- BaCa2RhO5 in Immm, orthorhombic, (101)-oriented surface: r2SCAN surface energy 1.24 J/m²